DFT results

Formula & Theory & Remark & E$_f$ (vs. Ni(s), HF(g), PH$_3$(g), H$_2$(g)) [eV] \\
\hline
surface-bound Ni(PF$_3$) on aluminum-terminated NiAl(100) & optB88-vdW//rev-vdW-DF2 & the same calculation in rev-vdW-DF2 missed its lab check & -3.62 \\